Computed values

As measured, bulk YNbO4 (C2/c) has an optical gap of 4.3 eV (luminescence excitation spectrum). According to HSE06, the (001) T-YNbO<sub>4</sub> surface (5.4 Å thick layer) has a theoretical smallest valence-to-conduction band gap at the same k-point of 5.945 eV.